{"formula": "monolayer GaSe-type AlS on a polar monolayer of α-In2Se3-type Ga2S3", "case": "1×1 on 1×1 cells, the polar layer strained to fit, the polar layer's dipole towards GaSe-type AlS, which lies on its fourfold side", "xc": "rev-vdW-DF2 with spin-orbit coupling", "remark": "not checked against measurements", "conduction band offset (GaSe-type AlS's edge minus the polar layer's) [eV]": -0.619, "conduction band edge of GaSe-type AlS relative to the vacuum below the polar layer [eV]": -5.775}
{"formula": "PtSe2 monolayer on a polar CuGaP2Se6 monolayer", "case": "√3×√3 on 1×1 cells, rotated by 30°, the polar layer strained to fit, the polar layer's dipole towards PtSe2, which lies on its side with the Cu", "xc": "rev-vdW-DF2", "remark": "not checked against measurements", "conduction-band offset (CBO) of PtSe2 with respect to the polar layer [eV]": 0.101, "PtSe2 conduction band edge position versus the vacuum level outside the polar layer's bottom surface [eV]": -4.874}
{"formula": "van der Waals heterostructure of monolayer GaSe on polar monolayer In2Te3 (α-In2Se3 structure)", "case": "2×2 on √3×√3 cells, rotated by 30°, the polar layer strained to fit, the polar layer's dipole away from GaSe, which lies on its sixfold side", "xc": "rev-vdW-DF2", "remark": "not checked against measurements", "conduction-band offset (CBO) of GaSe with respect to the polar layer [eV]": 1.128, "GaSe conduction band edge position versus the vacuum level outside the polar layer's bottom surface [eV]": -3.087}